First-principles data

- bare (111) face of Pt, one impact of a neutral 6.8 eV Xe atom, incident axis tilted 45° from the surface normal, two top-layer Pt atoms 1.30 and 0.93 Å off axis, slab T = 0 K, depth from the top host atom (+ below, − above): r²SCAN molecular dynamics (remark: one trajectory, not a mean) distance from the impinging particle to its closest neighbor after 128.1 fs of simulation time 2.20 Å, distance from the impinging particle to its closest neighbor after 134.1 fs of simulation time 2.24 Å, distance from the impinging particle to its closest neighbor after 193.7 fs of simulation time 2.84 Å, distance from the impinging particle to its closest neighbor after 250 fs of simulation time 3.27 Å, distance from the impinging particle to its closest neighbor after 305.7 fs of simulation time 4.08 Å, distance from the impinging particle to its closest neighbor after 361.9 fs of simulation time 4.71 Å
- Si(100)-2×1 fully covered by Cl-Si-Si-Cl dimers, one impact of a neutral 35 eV Ar atom, incident along the normal, aimed at a point 0.1 Å from the highest atom, which is Cl, on a line that passes 0.10 Å from Cl 1.9 Å above the top and 0.67 Å from Si at the top, slab at 0 K, depths below the host's highest atom, negative above it: r²SCAN molecular dynamics (remark: one trajectory, not a mean) distance from the impinging particle to its closest neighbor after 1 fs of simulation time 3.68 Å, distance from the impinging particle to its closest neighbor after 6 fs of simulation time 3.03 Å, distance from the impinging particle to its closest neighbor after 11 fs of simulation time 2.38 Å, distance from the impinging particle to its closest neighbor after 16.2 fs of simulation time 1.78 Å, distance from the impinging particle to its closest neighbor after 21.4 fs of simulation time 1.47 Å, distance from the impinging particle to its closest neighbor after 26 fs of simulation time 1.67 Å